Computed values

## HRhS2 (Pmn21), (010) in-plane biaxial strain of +0.8%
sX-LDA results
computed Eg^dir: 1.549 eV

## ordered Mo0.5W0.5N2 (P-6m2), +3% biaxial strain parallel to (11-20), zero out-of-plane strain
CHGNet 0.3.0 (machine-learned potential) results
elastic strain energy: 31.80 meV atom⁻¹
⟨σ∥⟩ (tension positive): 16.28 GPa

## AlCoNiSi2 (P21/m)
DFT-HSE06 results
remark: doubtful: it includes the strain energy of another functional's geometry
ΔE vs. P2/c order: 3.668 meV atom⁻¹

## GeLi2PbS3Se (Cmm2), Cm ordered phase, 44% dissimilar pairs
DFT-PBEsol results
remark: doubtful: it relaxed to a cell whose proportions differ from the given one's by over 8%
direction-averaged hole mass mh (harmonic mean): 0.507 mₑ
energy per atom referenced to the Cm-ordered phase with 50% unlike pairs: 2.476 meV atom⁻¹

## ordered AlP0.5Sb0.5 (I-42d), -0.8% [100] uniaxial strain
GLLB-SC results
computed Eg^dir: 2.143 eV

## F6Hg3S2Si (P-3m1)
rev-vdW-DF2 results
E_form: -1.8 eV per atom

## AgGe2Te3 (C2/c), (010) in-plane biaxial strain of +1%
DFT-PBEsol results
V/N: 25 Å³ per atom

## C5H4Br2OS2 (C2/c), at 4 GPa
r²SCAN+D3(BJ) results
remark: doubtful
average electron effective mass: 0.86 mₑ

## B4InPSb4 (I-4)
SCAN+rVV10 results
average electron effective mass: 0.34 mₑ

## Lu2OSn (P4/nmm), +1.5% [110] uniaxial strain
DFT-r2SCAN results
unit-cell edge length a: 4.426 angstrom
lattice parameter c: 8.525 angstrom
mass density: 9.639 g/cm3
average nearest-neighbour interatomic distance: 2.470 angstrom
shortest O–neighbor distance in the first coordination shell: 2.235 angstrom
maximum distance from O to its first-shell neighbors: 2.293 angstrom

## GaNb2Si (P63/mmc)
DFT-PBEsol results
E_form: -0.2 eV per atom

## AuEuGeZn2 (I4mm)
DFT-HSE06 results
minimum optical phonon frequency ω_min at the Γ point (imaginary modes negative): 70.52 cm^-1

## Br2Cl2CsLu (R3m)
SevenNet-l3i5 (machine-learned potential) results
V/N: 35 Å³ per atom

## Pt3V2 (Cmcm)
DFT-r2SCAN results
incompressibility: 255 GPa

## LiSr2AgP2 (Pmmn)
PET-OMat-S (machine-learned potential) results
V/N: 23 Å³ per atom

## In2NP (R3m), at 8 GPa
DFT-HSE06 results
computed band-gap energy: 0.0 eV